First-principles data

- initially clean Si(100)-p(2×2) with buckled dimers after adsorption of 10.2 S atoms per nm², removal of one surface atom as Si(g), 1.18 nm² cell: HSE06//r²SCAN+rVV10 (remark: not checked against measurements; a rebuilt layer, which a real surface needn't reach; an upper bound) removal energy (at the easiest site found, with any ligands taken from the surface) 5.95 eV
- GaN(10-10) passivated by one OH on each outermost Ga and one H on each outermost N, with 4.1 HF per nm² adsorbed, removal of one surface atom as NH3(g), 0.99 nm² cell: r²SCAN+rVV10 (remark: not checked against measurements; a rebuilt layer, which a real surface needn't reach; an upper bound) removal energy (at the easiest site found, with any ligands taken from the surface) 0.65 eV